Q: What does HSE06-D3(BJ)//r2SCAN+rVV10 give for the etch step (*Si)SiH3 + H(g) → *Si• + SiH4(g) (H• breaking the last Si-Si back bond; once the site has reacted with 2 H2) on Si(100)-(2×1) surface with every surface dimer terminated by one H per atom (cell area 1.18 nm²) (remark: this method missed its lab check on barriers; no saddle was found; semilocal DFT tends to lower or remove radicals' barriers)?
A: The highest overall barrier between any state and a later state, with the desorption step counted is 0.36 eV.